Q: What does vdW-DF3-opt1 give for hexagonal Y3CuAg2Al3 (space group No. 189) (remark: doubtful: it includes the strain energy of another functional's geometry)?
A: The energy of mixing from YAgAl and YCuAl in the P-62m structure is -13.59 meV/atom.

Task: estimate the DFT (PBEsol) result for a neutral francium vacancy in cubic Fr2HgF6 (space group No. 225) (calculated in a cell of 36 atoms) (remark: doubtful: the average over energy may be far from the value at the Fermi level itself, and can even change the other way).
Answer: density of states within about 0.4 eV of the Fermi level 0.633 states/eV per atom

Task: estimate the DFT (r2SCAN) result for the (100) surface of NiAg2Cu4 (space group I4mm) (5.5 Å film) (remark: doubtful: the cells may differ in a second way, such as a distortion that only some of them made, so their differences needn't come from the stated change).
Answer: surface energy 1.56 J/m²

Task: estimate the PET-OMAD-S (machine-learned potential) result for orthorhombic LaCuHf2N4 (space group No. 63).
Answer: shear modulus (Hill average) 100.5 GPa, Young's modulus (Hill average) 255.3 GPa, Poisson's ratio (Hill average) 0.270, longitudinal speed of sound in a polycrystal 5.572 km/s, transverse speed of sound in a polycrystal 3.130 km/s and elastic Debye temperature 447.4 K